{"formula": "Hf1 Si4 Ti1", "sg": "F222, No. 22", "case": "+1% uniaxial deformation along [001]", "xc": "MACE-MPA-0 (machine-learned potential)", "energy difference ΔE with respect to the unstrained lattice [meV per atom]": 1.497, "axial stress under uniaxial loading (tensile positive) [GPa]": 3.136}
{"formula": "Fe3Co2Ni", "sg": "P4/mmm", "xc": "GGA-PBE", "cell volume per atom [Å^3/atom]": 12}
{"formula": "Ge3 Si1", "sg": "R3̄m, No. 166", "xc": "GGA-PBE", "lowest zone-center optical phonon frequency (negative if imaginary) [cm^-1]": 53.89}
{"formula": "InGa5As6", "sg": "P3m1", "xc": "GGA-PBEsol", "ρ_calc [g/cm3]": 5.356, "average nearest-neighbour interatomic distance [angstrom]": 2.470, "a-axis length [angstrom]": 4.039, "c [angstrom]": 20.04, "⟨d⟩ from the As site to its 4 NNs [angstrom]": 2.485}